DFT results

compound	symmetry	system	method	remark	substitution energy E_sub [eV]
B20 rhodium silicide	-	gallium-for-silicon substitution, on 1 of 16 sublattice sites	DFT-LDA	doubtful: it includes the strain energy of another functional's geometry	0.30
CuAu-ordered InGaP2	-	magnesium-for-indium substitution, on 1 of 8 sublattice sites	PBEsol+D3(BJ)	doubtful: it includes the strain energy of another functional's geometry	0.16
trigonal V2N3	P-3m1	molybdenum-for-vanadium substitution, on 1 of 14 sublattice sites	MACE-MPA-0 (machine-learned potential)	-	1.44
trigonal HfTi2N3	P-3m1	fluorine-for-nitrogen substitution (next to 6 Ti), on 1 of 12 sublattice sites	DFT (PBEsol)	-	-0.10
triclinic MgZnAl4O8	P1	indium-for-aluminum substitution (site 4 of 4), on 1 of 8 sublattice sites	PET-OMat-S (machine-learned potential)	-	3.12
CdZn5O6	P3m1	Ni substituting for Zn (site 1 of 5), 1 in 15	DFT (PBE)	-	2.21
rhombohedral TaVC2	R-3m	lead-for-tantalum substitution, on 1 of 7 sublattice sites	optB86b-vdW	doubtful: it includes the strain energy of another functional's geometry	8.39
tetragonal In2AsP	P-4m2	antimony-for-arsenic substitution, on 1 of 8 sublattice sites	PBE+D3(BJ)	doubtful: it includes the strain energy of another functional's geometry	0.48
GaAlN2	Pmc21	Ge substituting for Ga, 1 in 8	DFT (PBE)	-	2.62
hexagonal Hf3ReS8	P-6m2	antimony-for-hafnium substitution (site 1 of 2), on 1 of 9 sublattice sites	vdW-DF2	doubtful: it includes the strain energy of another functional's geometry	5.37
orthorhombic Si2CGe	Pmm2	oxygen-for-carbon substitution, on 1 of 8 sublattice sites	r2SCAN meta-GGA	-	-3.36
monoclinic Sc3In2N5	C2/m	lead-for-indium substitution, on 1 of 6 sublattice sites	MACE-MPA-0 (machine-learned potential)	-	2.04
monoclinic Ti6CN5	P2/m	molybdenum-for-titanium substitution (site 2 of 4), on 1 of 12 sublattice sites	r2SCAN meta-GGA	doubtful: it includes the strain energy of another functional's geometry	3.20
Ge3Si2C	Cm	Ga substituting for Ge (next to 1 C), 1 in 18	PET-MAD-S 1.6 (machine-learned potential)	-	-0.35
cubic AlIn3As4	P-43m	cadmium-for-aluminum substitution, on 1 of 4 sublattice sites	DFT-LDA	doubtful: it includes the strain energy of another functional's geometry	1.39
kesterite-type CZTSe	-	aluminum-for-tin substitution, on 1 of 4 sublattice sites	PBE+D3(BJ)	doubtful: it includes the strain energy of another functional's geometry	-1.12